DFT results

| compound | space group | method | result |
|---|---|---|---|
| ordered Sn0.5Ge0.5Se | R3m | HSE06 | calculated minimum direct energy gap 1.36 eV |
| GaPON2 | Cc | HSE06 | calculated minimum direct energy gap 5.81 eV; bandgap calculated with spin–orbit coupling (SOC) 5.73 eV; density 3.80 g/cm3; energy above the convex hull of competing phases -76 meV atom⁻¹ |
| Cs2RbSrSiS4I | P21/c | HSE06 | calculated minimum direct energy gap 4.21 eV; bandgap calculated with spin–orbit coupling (SOC) 4.15 eV |
| (SF3)(BF4) | P213 | HSE06 | calculated minimum direct energy gap 7.47 eV |
| RbGaSi7P2 | P21/c | HSE06 | calculated minimum direct energy gap 1.40 eV; density 2.89 g/cm3; energy above the convex hull of competing phases 27 meV atom⁻¹ |
| Rb2MgI4 | P21/m | HSE06 | calculated minimum direct energy gap 4.62 eV; bandgap calculated with spin–orbit coupling (SOC) 4.38 eV |
| RuAl3 | P42/mnm | HSE06 | calculated minimum direct energy gap 1.23 eV |
| ordered BeTe0.5Se0.5 | I-42d | HSE06 | calculated minimum direct energy gap 2.93 eV; density 4.77 g/cm3; energy above the convex hull of competing phases 27 meV atom⁻¹ |